Calculated properties

crystal, symmetry, theory, magnetization M [μB per atom]
Ba2BN2F, R-3m, GGA-PBEsol, 0.00
Sc6Hf2N, Fm-3m, GGA-PBEsol, 0.00
KNaTiMn2As2O2, I4mm, r2SCAN meta-GGA, 0.00
La14P12Br3, I4/m, r2SCAN+rVV10, 0.00